Computed values

| Compound | Space group | Case | Method | Remark | Result |
|---|---|---|---|---|---|
| amorphous HfO2 with 6.7 OH groups/nm² | - | surface O atom (bonded to H and Hf, and to Zr of the adsorbate; donating an H bond to O; level with the adsorbate-free surface's top heavy atom) beside intact adsorbed ZrCp(NMe2)3, adsorbate coverage of 0.84 per nm² | r2SCAN on r2SCAN+rVV10 geometries | one small patch, and a learned potential made the glass; a bond of the surface opens | Bader atomic charge q(O) in the electronic ground state -1.33 e; Bader charge of O with the core hole (hole charge included) -0.91 e |
| bixbyite yttrium oxide | - | (O_i–H_i) defect complex, net charge +1 e | r²SCAN | - | Q_O (Bader, single atom at r = 4.0 Å from the defect centre) -1.47 e; Q_O (Bader, single atom at r = 4.2 Å from the defect centre) -1.45 e; Q_O (Bader, single atom at r = 4.3 Å from the defect centre) -1.45 e; Q_O (Bader, single atom at r = 4.5 Å from the defect centre) -1.46 e; average net Bader charge of 2 oxygen atoms at a distance of 4.6 Å from the defect centre -1.46 e |
| amorphous Al2O3 with 7.2 OH groups/nm² | - | surface O atom (bonded to H and Al, and to Si of the adsorbate; 0.3 Å below the adsorbate-free surface's top heavy atom) beside intact adsorbed SiH2, adsorbate coverage of 0.90 per nm² | r2SCAN on r2SCAN+rVV10 geometries | one small patch, and a learned potential made the glass; the surface is metastable, as it has a lower form; at best metastable, as a reacted form is lower; a bond of the surface opens | Bader atomic charge q(O) in the electronic ground state -1.50 e; Bader charge of O with the core hole (hole charge included) -1.05 e |
| fluorinated wurtzite ZnO(10-10), with 11.9 F per nm² | - | O atom (in CHO2; bonded to C, and to 2 Zn of the surface) of reacted HCOOH (split into CHO2 (on Zn) and H (on O)), adsorbate coverage of 0.75 per nm² | r2SCAN on r2SCAN+rVV10 geometries | the surface is metastable, as it has a lower form; other products may be lower | Bader atomic charge q(O) in the electronic ground state -1.26 e; Bader charge of O with the core hole (hole charge included) -0.75 e; adsorbate's uptake of Bader electrons in response to core ionisation (overstates the charge transfer) 0.26 |
| bare RuAl(110) | - | O atom (in CHO2; bonded to C, and to Al and Ru of the surface) of reacted HCOOH (split into CHO2 (on Al and Ru) and H (on Ru)), coverage 1.00 per nm² | r2SCAN on r2SCAN+rVV10 geometries | other products may be lower | Bader atomic charge q(O) in the electronic ground state -1.30 e; Bader charge of O with the core hole (hole charge included) -0.82 e; adsorbate's uptake of Bader electrons in response to core ionisation (overstates the charge transfer) 0.66 |
| bare, unpassivated amorphous InGaZnO4 | - | surface O atom (bonded to O and 2 Ga; 2.4 Å below the adsorbate-free surface's top heavy atom; one of 2 alike) beside reacted XeF2 (split into Xe (on Zn) and 2 × F (on Ga)), adsorbate coverage of 0.86 per nm² | r2SCAN on r2SCAN+rVV10 geometries | one small patch, and a learned potential made the glass; other products may be lower; less sure, as electrons probably drifted into a level that the hole pulls down | Bader charge of O with the core hole (hole charge included) -0.44 e |
| α-cristobalite SiO2(101) with 4.9 single silanols per nm² | - | surface O atom (bonded to Si, and to Si of the adsorbate; 0.4 Å below the adsorbate-free surface's top heavy atom) beside the adsorbed product of the step Si-O-H* + HfCl4 → Si-O-HfCl3* + HCl (earlier: SiCl4 binds at O-H and loses Cl as HCl, then H2O replaces the grafted group's Cl with OH, releasing HCl (three times)), coverage 0.61 per nm² | r2SCAN on r2SCAN+rVV10 geometries | the product may have lower forms | Bader atomic charge q(O) in the electronic ground state -1.63 e; Bader charge of O with the core hole (hole charge included) -0.90 e |
| HfZrO4 | Pc | vacancy of Zr next to interstitial H, polar orthorhombic phase, Hf and Zr in alternate (001) planes, charge -3, atom: O with 1 H at 0.97 Å, 1 Hf at 2.14 Å and 1 Zr at 2.17 Å, 1.0 Å from the defect | r²SCAN | - | ground-state q_Bader(O) -1.38 e; defect-induced change in the Bader charge on oxygen -0.06 e |
| baddeleyite (zirconia) | - | F_O defect, q = +1, 3-fold coordinated O site, host O–Zr bond lengths 2.05–2.16 Å | r²SCAN | - | Q_O (Bader, single atom at r = 4.1 Å from the defect centre) -1.35 e; average net Bader charge of 2 oxygen atoms at a distance of 4.3 Å from the defect centre -1.35 e |
| magnesium oxide (MgO) | - | B_Mg defect, charge +1, atom: O with 1 B at 1.41 Å and 4 Mg at 2.17 to 2.25 Å, 1.4 Å from the defect | r²SCAN | - | ground-state q_Bader(O) -1.67 e; defect-induced change in the Bader charge on oxygen 0.00 e |
| bare C54-TiSi2(001) | - | O atom (bonded to C, and to Ti of the surface; one of 2 alike) of intact adsorbed W(CO)6, coverage 0.64 per nm² | r2SCAN on r2SCAN+rVV10 geometries | the thin slab distorts; the surface is metastable, as it has a lower form; at best metastable, as a reacted form is lower | Bader atomic charge q(O) in the electronic ground state -1.08 e; Bader charge of O with the core hole (hole charge included) -0.71 e; adsorbate's uptake of Bader electrons in response to core ionisation (overstates the charge transfer) 0.76; range of initial-state O 1s core-level shifts among like atoms (max − min) 0.14 eV |
| clean (110) surface of NiAl | - | O atom (bonded to C; one of 4 alike) of intact adsorbed Cr(CO)6, adsorbate coverage of 1.08 per nm² | r2SCAN on r2SCAN+rVV10 geometries | at best metastable, as a reacted form is lower; a charge-transfer final state, so the main line may lie higher | Bader charge of O with the core hole (hole charge included) -0.72 e; adsorbate's uptake of Bader electrons in response to core ionisation (overstates the charge transfer) 0.88 |
| rutile SnO2 | P42/mnm | Al on Sn's site next to Ta on Sn's site, charge 0, atom: O with 1 Ta at 1.95 Å, 1 Al at 2.08 Å and 1 Sn at 2.10 Å, 1.9 Å from the defect | r²SCAN | - | ground-state q_Bader(O) -1.30 e; defect-induced change in the Bader charge on oxygen -0.01 e |
| (111)-oriented CoSi2 with a bare surface ending in the atomic planes Si, Co, Si | - | O atom (in OH; bonded to H, and to Si of the surface; accepting an H bond from O) of reacted H2O2 (split into OH (on Si) and OH (on Co and Si)), adsorbate coverage of 0.91 per nm² | r2SCAN on r2SCAN+rVV10 geometries | other products may be lower | Bader atomic charge q(O) in the electronic ground state -1.46 e; Bader charge of O with the core hole (hole charge included) -0.91 e; adsorbate's uptake of Bader electrons in response to core ionisation (overstates the charge transfer) 0.33 |
| H-terminated Si(100)-(2×1) (one H per dimer atom) | - | O atom (in C2H4O2; bonded to H and C) of reacted acetic acid (inserted into a surface Si-Si bond), adsorbate coverage of 0.85 per nm² | r2SCAN on r2SCAN+rVV10 geometries | other products may be lower | Bader atomic charge q(O) in the electronic ground state -1.20 e; Bader charge of O with the core hole (hole charge included) -0.73 e; adsorbate's uptake of Bader electrons in response to core ionisation (overstates the charge transfer) 0.24 |
| alpha-quartz GeO2 | P3121 | vacancy of Ge, charge -4 | r²SCAN | - | average net Bader charge of 2 oxygen atoms at a distance of 6.1 Å from the defect centre -1.27 e |